DFT results

We ran r²SCAN on Sr2MgZn2 (P4/mbm) and found that its Zn 3d electron count per atom (filled states) is 10 and its centre of gravity of the occupied Zn 3d states with respect to the Fermi energy is -7.39 eV.

When CrNi7 (Fm-3m) is calculated with r²SCAN, the chromium site moment is 2.63 μ_B.